Task: estimate the r2SCAN meta-GGA result for an O atom (bonded to 2 In and 1 Zn; 3.18 Å from the defect) at an O vacancy holding one H (charge -1; as H on metal; the missing O was bonded to 1 In, 1 Ga and 1 Zn; nearest metals In at 1.8 Å, Zn at 1.9 Å, Ga at 2.1 Å, In at 2.7 Å and In at 3.5 Å) in amorphous InGaZnO4 (remark: such values missed their lab check; a learned potential made the glass; it may ionize in a larger cell; metals trap two of the electrons, and in HSE06 such forms are almost never as stable as charge +1).
Answer: electric quadrupole coupling constant C_Q of the O-17 nucleus 3.99 MHz and EFG asymmetry parameter η 0.52

Q: What does r²SCAN+rVV10 give for NF3 adsorbed on α-cristobalite SiO2(101) with 4.9 Si-CH3 per nm² (coverage 0.61 per nm², intact) (remark: at best metastable, as a reacted form is lower in r2SCAN+rVV10)?
A: The Bader net charge on the adsorbed molecule or its fragments is -0.02 e and the change in vacuum level on adsorption is 0.06 eV.